## diamond cubic Si (Fd-3m), Au on Si's site next to Ga on Si's site, net spin 2 μB at charge 0 and 1 μB at charge -1
DD-r²SCAN results
remark: the spin is unsure; such values missed their lab check
emission width at 0 K (electron capture at charge 0): 0.10 eV
emission width at 0 K (hole capture at charge -1): 0.11 eV

## baddeleyite-type HfO2, La-C pair (LaHf–CO), 4-fold Hf-coordinated O site, mean distance 2.20 Å, total magnetic moment 1 μB for q = -2 and 0 μB for q = -3, metastable configuration for q = -3
HISS results
remark: the pair isn't bound at some charges; such values missed their lab check
emission width at 0 K (electron capture at charge -2): 0.48 eV

## zinc-blende Si0.5Ge0.5, vacancy-Ga pair (VGe–GaSi), ordered alloy, total magnetic moment 1 μB for q = 0 and 2 μB for q = -1
DD-r²SCAN results
remark: the same atoms are lower as another defect; the spin is unsure; such values missed their lab check
emission width at 0 K (electron capture at charge 0): 0.10 eV

## wurtzite AlN (P63mc), Al-on-N antisite defect (AlN), total magnetic moment 1 μB for q = -1 and 0 μB for q = -2
r2SCAN results
remark: such values missed their lab check
emission width at 0 K (hole capture at charge -2): 0.48 eV

## HfZrO4 (Pc), vacancy of O next to interstitial H, on the O site with 2 Hf + 2 Zr neighbours at a mean 2.19 Å, net spin 0 μB at charge -1 and 1 μB at charge -2, in a metastable form at charge -2
HSE06 results
remark: the host also self-traps holes; such values missed their lab check
emission width at 0 K (hole capture at charge -2): 0.47 eV

## beta-Ga2O3 (C2/m), Ca on Ga's site, on the Ga site with 6 O neighbours at a mean 2.00 Å, net spin 1 μB at charge 0 and 0 μB at charge -1
DD-r²SCAN results
remark: such values missed their lab check
emission width at 0 K (electron capture at charge 0): 0.59 eV

## β-Si3N4 (P63/m), O-B pair (ON–BSi), 3-fold Si-coordinated N site, mean distance 1.74 Å, total magnetic moment 1 μB for q = -1 and 0 μB for q = -2, metastable configuration for q = -2
DD-r²SCAN results
remark: one charge is never the lowest (negative U); the pair isn't bound at some charges; such values missed their lab check
emission width at 0 K (hole capture at charge -2): 0.86 eV

## zinc-blende CdTe (F-43m), Pb on Cd's site, net spin 1 μB at charge +1 and 0 μB at charge 0
r2SCAN results
remark: such values missed their lab check
emission width at 0 K (electron capture at charge +1): 0.12 eV

## zinc-blende GaAs, Rh-for-Ga substitution (RhGa), total magnetic moment 1 μB for q = +1 and 2 μB for q = 0
HSE06 results
remark: the spin is unsure; such values missed their lab check
emission width at 0 K (electron capture at charge +1): 0.11 eV
emission width at 0 K (hole capture at charge 0): 0.11 eV

## 4H-SiC (P63mc), C-Sc pair (C_i–Sc_Si), Si(k) site, total magnetization 0 μ_B (q = -1) and 1 μ_B (q = -2)
HSE06 results
remark: such values missed their lab check
emission width at 0 K (hole capture at charge -2): 0.41 eV

## hexagonal La2O3 (P-3m1), Ni on La's site, net spin 2 μB at charge -1 and 1 μB at charge -2, in a metastable form at charge -2
DD-r²SCAN results
remark: it has rearranged away from the named sites; one vibration describes it poorly; the host also self-traps holes; such values missed their lab check
emission width at 0 K (hole capture at charge -2): 0.40 eV

## bixbyite Y2O3, Ge-for-Y substitution (GeY), at the Y site with 6 O neighbors (average distance 2.28 Å), spin moment 1 μB in the -2 charge state and 0 μB in the -3 charge state
r2SCAN results
remark: the host also self-traps holes; such values missed their lab check
emission width at 0 K (hole capture at charge -3): 0.47 eV

## rutile (TiO2), F-for-O substitution (FO), total magnetic moment 0 μB for q = +1 and 1 μB for q = 0
DD-r²SCAN results
remark: depends on the cell's size; the host also self-traps holes; such values missed their lab check
emission width at 0 K (hole capture at charge 0): 0.52 eV

## α-quartz SiO2 (P3221), Li-C pair (Li_i–C_O), total magnetic moment 0 μB for q = +3 and 1 μB for q = +2
HSE06 results
remark: the same atoms are lower as another defect; one charge is never the lowest (negative U); the pair isn't bound at some charges; an unsure charge correction; such values missed their lab check
emission width at 0 K (electron capture at charge +3): 0.77 eV

## InGaZnO4 (P2/m), F-Mg pair (F_i–Mg_Zn), ordered-cation model, N↑ − N↓ equivalent to 1 μB at q = 0 and 0 μB at q = -1
DD-r²SCAN results
remark: the same atoms are lower as another defect; such values missed their lab check
emission width at 0 K (electron capture at charge 0): 0.49 eV

## wurtzite GaN (P63mc), F on N's site next to Sc on Ga's site, net spin 1 μB at charge +1 and 0 μB at charge 0
HISS results
remark: one charge is never the lowest (negative U); it has rearranged away from the named sites; such values missed their lab check
emission width at 0 K (hole capture at charge 0): 0.48 eV

## tetragonal rutile SnO2, Os-for-Sn substitution (OsSn), total spin moment of 2 μB in the +2 charge state and 3 μB in the +1 charge state, with a metastable structure in the +2 charge state
HSE06 results
remark: such values missed their lab check
emission width at 0 K (electron capture at charge +2): 0.53 eV

## tetragonal SrTiO3 (I4/mcm), Ag-for-Ti substitution (AgTi), total magnetic moment 2 μB for q = -1 and 1 μB for q = -2
DD-r²SCAN results
remark: depends on the cell's size; may include a distortion of the host itself; such values missed their lab check
emission width at 0 K (electron capture at charge -1): 0.47 eV
emission width at 0 K (hole capture at charge -2): 0.47 eV

## periclase (MgO), N-for-O substitution (NO), total magnetic moment 1 μB for q = +4 and 0 μB for q = +3
HSE06 results
remark: it has rearranged away from the named sites; an unsure charge correction; such values missed their lab check
emission width at 0 K (electron capture at charge +4): 0.83 eV

## diamond-cubic Ge (Fd-3m), Al on Ge's site next to N on Ge's site, net spin 1 μB at charge -1 and 0 μB at charge -2
HISS results
remark: one charge is never the lowest (negative U); such values missed their lab check
emission width at 0 K (hole capture at charge -2): 0.18 eV

## C (Fd-3m), vacancy of C next to a vacancy of C, net spin 1 μB at charge +1 and 2 μB at charge 0
r2SCAN results
remark: the spin is unsure; such values missed their lab check
emission width at 0 K (electron capture at charge +1): 0.23 eV
emission width at 0 K (hole capture at charge 0): 0.19 eV

## alpha-Al2O3 (R-3c), C on O's site, net spin 0 μB at charge +6 and 1 μB at charge +5, in a metastable form at charge +6
HISS results
remark: it has rearranged away from the named sites; one charge is never the lowest (negative U); the same atoms are lower as another defect; an unsure charge correction; such values missed their lab check
emission width at 0 K (electron capture at charge +6): 0.85 eV

## cubic In2O3, Se-for-O substitution (SeO), total magnetic moment 1 μB for q = +1 and 0 μB for q = 0
DD-r²SCAN results
remark: one charge is never the lowest (negative U); the host also self-traps holes; such values missed their lab check
emission width at 0 K (hole capture at charge 0): 0.36 eV

## rutile GeO2, O vacancy (VO), total magnetic moment 1 μB for q = +1 and 0 μB for q = 0
DD-r²SCAN results
remark: one charge is never the lowest (negative U); such values missed their lab check
emission width at 0 K (hole capture at charge 0): 0.64 eV